DFT results

According to LAK on r²SCAN geometries, an O atom (bonded to 2 In, 1 Ga and 1 Zn; 3.28 Å from the defect) at an O vacancy holding two H (charge +2; as one H on metal and a hydroxyl; the missing O was bonded to 2 Ga and 1 Zn; nearest metals Ga at 2.0 Å, Zn at 2.1 Å, Ga at 2.5 Å, Ga at 3.1 Å and In at 3.4 Å) in InGaZnO<sub>4</sub> in the amorphous phase (remark: such values missed their lab check; a learned potential made the glass) has an oxygen-17 quadrupolar coupling C_Q of -2.50 MHz.

At the r2SCAN level, an O atom (bonded to 3 Ga; 2.46 Å from the defect) at an O vacancy holding one H (charge +1; as H on metal; the missing O was bonded to 2 In and 2 Ga; nearest metals In at 2.2 Å, Ga at 2.4 Å, Ga at 2.4 Å, In at 2.8 Å and Ga at 3.4 Å) in amorphous In-Ga mixed oxide with a molar In-to-Ga ratio of 1:1 (remark: such values missed their lab check; a learned potential made the glass) shows an oxygen-17 quadrupolar coupling C_Q of 6.64 MHz and an asymmetry parameter η of the electric field gradient tensor of 0.51.

At the LAK on r²SCAN geometries level, an O atom (bonded to 2 In and 1 Ga; 3.75 Å from the defect) at an O vacancy (charge 0; the missing O was bonded to 2 In and 1 Ga; nearest metals Ga at 1.6 Å, In at 1.7 Å, In at 2.2 Å, Zn at 3.8 Å and In at 3.9 Å) in amorphous In-Ga-Zn oxide (In:Ga:Zn = 2:1:1) (remark: such values missed their lab check; a learned potential made the glass) shows an oxygen-17 quadrupolar coupling C_Q of 4.66 MHz.

At the LAK on r²SCAN geometries level, an O atom (bonded to 1 Ga and 2 Zn; 1.93 Å from the defect) at interstitial H (charge -1; as a hydroxyl; nearest metals Ga at 2.3 Å, Zn at 2.5 Å, Zn at 2.8 Å, Zn at 2.9 Å and Zn at 3.0 Å) in amorphous Ga-Zn oxide (Ga:Zn = 1:1) (remark: such values missed their lab check; a learned potential made the glass; metals trap two of the electrons, and in HSE06 such forms are almost never as stable as charge +1; includes a lasting rearrangement of the glass) shows an oxygen-17 quadrupolar coupling C_Q of 3.18 MHz.

According to LAK on r²SCAN geometries, an O atom (bonded to 1 Ga and 2 Zn; 3.97 Å from the defect) at interstitial H (charge +1; as a hydroxyl; nearest metals Ga at 2.4 Å, Zn at 2.6 Å, Zn at 2.8 Å, Ga at 2.8 Å and In at 3.0 Å) in amorphous phase of In-Ga-Zn-O with 1:1:2 cation stoichiometry (remark: such values missed their lab check; a learned potential made the glass) has an oxygen-17 quadrupolar coupling C_Q of 3.93 MHz.

At the r2SCAN level, an O atom (bonded to 3 In and 1 Zn; 3.40 Å from the defect) at interstitial H (charge +1; as a hydroxyl; nearest metals In at 2.5 Å, In at 2.7 Å, Zn at 2.8 Å, In at 2.9 Å and In at 3.0 Å) in amorphous phase of In-Ga-Zn-O with 5:1:3 cation stoichiometry (remark: such values missed their lab check; a learned potential made the glass) shows an oxygen-17 quadrupolar coupling C_Q of 1.47 MHz and an asymmetry parameter η of the electric field gradient tensor of 0.59.

According to HSE06 on r²SCAN geometries, an O atom (bonded to 1 In and 2 Zn at 1.89 to 2.03 Å) in amorphous phase of In-Ga-Zn-O with 5:1:6 cation stoichiometry (defect-free, quenched sample 4) (remark: such values missed their lab check; a learned potential made the glass) has an oxygen-17 quadrupolar coupling C_Q of 4.73 MHz.

According to LAK on r²SCAN geometries, an O atom (bonded to 2 In and 1 Ga; 3.67 Å from the defect) at interstitial H (charge -1; as a hydroxyl; nearest metals Ga at 2.4 Å, Ga at 2.5 Å, In at 2.7 Å, Ga at 2.8 Å and In at 3.0 Å) in amorphous In-Ga mixed oxide with a molar In-to-Ga ratio of 3:1 (remark: such values missed their lab check; a learned potential made the glass; it may ionize in a larger cell; metals trap two of the electrons, and in HSE06 such forms are almost never as stable as charge +1; includes a lasting rearrangement of the glass) has an oxygen-17 quadrupolar coupling C_Q of 4.06 MHz.

At the LAK on r²SCAN geometries level, an O atom (bonded to 2 In and 2 Zn; 2.92 Å from the defect) at an O vacancy (charge +2; the missing O was bonded to 2 Ga and 1 Zn; nearest metals Zn at 2.2 Å, Ga at 2.3 Å, Ga at 2.6 Å, Zn at 3.3 Å and Zn at 3.5 Å) in amorphous phase of In-Ga-Zn-O with 1:2:1 cation stoichiometry (remark: such values missed their lab check; a learned potential made the glass) shows an oxygen-17 quadrupolar coupling C_Q of 1.91 MHz.

According to HSE06 on r²SCAN geometries, an O atom (neighbours Zn at 2.02 Å (which has 4 O), Zn at 2.06 Å (4 O), Zn at 2.08 Å (4 O), In at 2.13 Å (5 O); 2.32 Å from the defect) at an O vacancy (charge +2; the missing O was bonded to 3 In and 2 Zn; nearest metals Zn at 2.2 Å, In at 2.4 Å, In at 2.4 Å, Zn at 2.4 Å and In at 2.6 Å) in amorphous In-Zn oxide (In:Zn = 1:2) (remark: such values missed their lab check; a learned potential made the glass) has an oxygen-17 quadrupolar coupling C_Q of 3.64 MHz and an asymmetry parameter η of the electric field gradient tensor of 0.41.